HSE06@PBE gives LaYGa2O6 (P4/mmm) (at 3 GPa) a theoretical direct band gap of 5.338 eV.